Ca2NF (P-3m1) was studied in DFT (LDA), where its mean atomic volume equals 14.6 Å³ per atom. Within DFT-PBE, K2NaNb3Se9 (P3m1) is found to have a density of 4.350 g cm⁻³, an average nearest-neighbor distance of 2.628 Å, a lattice parameter along the a axis of 7.240 Å, a c of 9.171 Å and a Se-site bond distance averaged over the first neighbor shell of 2.401 Å. SrNi2Mn2O8 (R-3) was studied in PBE+U, where its max. atomic spin moment ms equals 1.850 μ_B. Within DFT-PBE, Zn2SeTe (R3m) is found to have a GH of 21.61 GPa, a VRH-averaged elastic modulus E of 56.48 GPa, a single-crystal elastic constant C11 of 81.72 GPa, a single-crystal elastic constant C12 of 36.11 GPa and a single-crystal elastic constant C13 of 27.24 GPa. Ge3Si3N8 (C2) (-2.4% uniaxial strain along [001]) was studied in PET-OMat-S+D3(BJ) (machine-learned potential), where its strain energy equals 3.962 meV per atom and its axial stress under uniaxial loading (tensile positive) equals -4.839 GPa. Ni3MnK4F12 (R-3m) was studied in DFT (r2SCAN), where its magnetization M equals 0.05 μB per atom. SnZrMg2O6 (P4/mmm) was studied in DFT (LDA), where its compression modulus equals 178 GPa. Ti2W (I4/mmm) (+1.5% biaxial strain in the (001) plane) was studied in EAM (force field), where its strain energy equals 3.685 meV per atom and its average in-plane normal stress (+ tensile, − compressive) equals 2.422 GPa. Within DFT (r2SCAN), ScRuGe (P-62m) (-1.2% biaxial strain in the (0001) plane) is found to have a strain perpendicular to the (0001) plane of 1.436 %. Within hybrid DFT (HSE06), an atomically thin sheet of AsSbSeTe2 (+1.5% biaxial strain in its plane) is found to have a VBM depth below vacuum of 5.39 eV. SnVTe4 (P2/m) was studied in DFT (LDA) (remark: doubtful: it includes the strain energy of another functional's geometry), where its ΔEf equals -0.18 eV per atom. Within PBE+D3+SOC, Al2SeS (P-6m2) (-3.6% biaxial strain in the (0001) plane, other dimensions held) is found to have a theoretical band gap of 1.33 eV. Within DFT-PBEsol, Sc3Y2N5 (C2/m) (+1.5% biaxial strain in the (001) plane) is found to have a d_max from Y to its first coordination shell of 2.413 Å and a strain perpendicular to the (001) plane of -0.722 %. Within DFT-PBEsol, α-CsPbI3 (Pm-3m) (at 4 GPa) (remark: without LO-TO splitting) is found to have a highest Γ-point phonon frequency of 137 cm⁻¹. Y2GeSiO7 (Pm) was studied in DFT-PBE, where its lattice parameter along the a axis equals 5.209 Å, its lattice constant b equals 8.158 Å, its c equals 7.522 Å, its density equals 4.313 g cm⁻³, its average nearest-neighbor distance equals 1.785 Å and its interaxial angle β in the conventional cell equals 109.8 degrees. CrInCaF6 (P321) was studied in PBE+U, where its lattice parameter along the a axis equals 9.856 Å and its c equals 5.333 Å. Within DFT-PBE, ZrHfO4 (Pc) (-0.8% biaxial strain in the (001) plane) is found to have an average electron effective mass of 1.85 m_0. Within DFT-PBEsol, SbAlPAs (P3m1) is found to have a ΔEf of -0.04 eV per atom. Li8SiGeO8 (Amm2) (-0.5% uniaxial strain along [010]) was studied in DFT-PBE, where its lattice parameter along the a axis equals 6.031 Å, its lattice constant b equals 7.697 Å, its c equals 7.380 Å, its density equals 2.755 g cm⁻³, its average nearest-neighbor distance equals 1.822 Å and its d_min(Ge–first shell) equals 1.779 Å. dolomite-type BaB2TiO6 (R-3) was studied in DFT (LDA), where its mean electronic dielectric constant ε∞ equals 4.198, its static refractive index n(0) averaged over directions equals 2.049 and its Δn (ne − no) equals -0.259. Within MS2, GeSiO4 (P2) (remark: doubtful: it includes the strain energy of another functional's geometry) is found to have a ΔEf of -2.27 eV per atom. Ga2La (P6/mmm) was studied in DFT-PBEsol (remark: without LO-TO splitting), where its highest Γ-point phonon frequency equals 247 cm⁻¹. Within DFT-PBEsol, hexagonal V2N is found to have a lattice parameter along the a axis of 4.866 Å, a c of 4.510 Å, a density of 6.245 g cm⁻³ and an average nearest-neighbor distance of 1.977 Å. Experiment gives it a = 4.91, c = 4.55 Å (β, hexagonal, beta phase, range VN0.37 to VN0.493) and a density of 5.99 g/cm³. Mg2CdO3 (C2/m) (+1.5% biaxial strain in the (100) plane) was studied in r2SCAN+D4, where its theoretical minimum vertical band gap equals 2.944 eV.